Computed values

Calculations on Na$_2$LiPdF$_6$ (#14) with r2SCAN yield a V/N of 11.6 Å^3/atom.
With r2SCAN+rVV10, we obtain for ordered Sr$_{0.5}$Ca$_{0.5}$S (#129) a pressure coefficient of the band gap dE_g/dP of -39.4 meV/GPa, a computed dE_g/d ln V of 2.28 eV, a computed slope of the minimum direct gap vs. ln(V/V$_0$) of 2.28 eV and a bulk modulus (K) of 58.0 GPa.
With r2SCAN, we obtain for Ag(C6H4N2)2(NO3) (C2) a r2SCAN band gap without spin-orbit coupling of 1.88 eV.
Calculations on Sc$_4$PtAl$_3$ (#123) with r2SCAN yield a formation enthalpy of -0.69 eV/atom.